First-principles data

PET-OMat-S (machine-learned potential) gives the Ti-Ta-Ni-Al compound TiTa2NiAl8 [Fmmm, no. 69] (Fmmm order with 100% unlike pairs) a bulk modulus of 121 GPa.
AM05 gives Ca2AgBiTe4 (calcium silver bismuth telluride) [P2/m, no. 10] a formation energy per atom of -0.79 eV per atom.